compound & system & method & remark & result \\
\hline
RhCl(CO) adsorbed on the Rh(211) surface precovered with 5.6 × 10^14 CO/cm² & surface cell area 1.07 nm² & optB88-vdW//rev-vdW-DF2 & the same calculation in rev-vdW-DF2 missed its lab check on clean surfaces; an adsorbed state may be short-lived & ΔE$_{form}$, energy zero set by solid Rh and CH$_{4}$, H$_{2}$O, HCl and H$_{2}$ gases 0.24 eV; weakening of adsorption relative to the clean surface (positive if weaker) 0.76 eV \\
a free-standing (110) film of 8 cation layers cut from polar orthorhombic (Pca21) Hf0.5Zr0.5O2 & polar axis c, Hf and Zr in alternate planes, with 1 × (O replaced by 2 F) on each face per 37 Å² cell & one-shot HSE06 on r2SCAN+rVV10 orbitals and geometries & not checked against measurements; the k-mesh can miss a band edge & ionisation energy I (mean of top and bottom faces) 8.91 eV; average electron affinity (EA) of the top and bottom surfaces 3.21 eV; calculated energy gap (counting any surface states) 5.70 eV \\
gas-phase activation of NH$_{3}$ by Ru(tmm)(CO)$_{2}$ leading to the oxidative addition product RuH(NH$_{2}$)(tmm)(CO)$_{2}$ & tmm: trimethylenemethane & CCSD(T)//ωB97X-D3(BJ) & the same calculation in ωB97M-V missed its lab check on transition metals' reaction enthalpies; a species has a lower, rearranged form & enthalpy of reaction at 298 K 77.2 kJ mol⁻¹ \\
elementary step *COH → *CO + *H on the Ni/Si-terminated (010) facet of NiSi in the cell setting with b < a < c & - & rev-vdW-DF2 & - & transition-state O–H bond length for the bond being broken 1.36 Å; imaginary frequency of the transition state (magnitude, rigid slab) 1392 cm⁻¹; net Bader charge of the adsorbate at the transition state -1.56 e; ΔZPE‡ (forward) -0.17 eV \\